Computed values

YB3O6 (yttrium metaborate) in No. 146 | HSE | theoretical minimum vertical gap between the valence and conduction bands: 6.89 eV